Calculated properties

Crystal; Symmetry; Case; Method; Result
Nb5Fe; #123; +1.6% biaxial strain in the (001) plane; DFT-HSE06; frequency of the lowest Γ-point optical mode (negative values denote imaginary frequencies) -26.55 cm⁻¹
NaInTe2; #5; -; DD-r2SCANH; theoretical band-gap energy 1.66 eV